* CaMg14NiO16 [Pmmm, #47]: r2SCAN meta-GGA mean-field transition temperature T_MF 247 K, Curie–Weiss temperature -231 K, magnon bandwidth 68 meV, largest spin-wave velocity 44 km s⁻¹
* C6H8BaO10S2 [P-1, #2]: r2SCAN + spin-orbit coupling magnitude of the valence-band spin splitting 0.00 meV, spin-splitting coefficient α_VB 0.00 eV Å, magnitude of the conduction-band spin splitting 0.00 meV, spin-splitting coefficient α_CB 0.00 eV Å